ScGaMgSe2Te2 in C2, on the lattice of MgGaAlSe2Te2; HSE06; calculated band gap 1.91 eV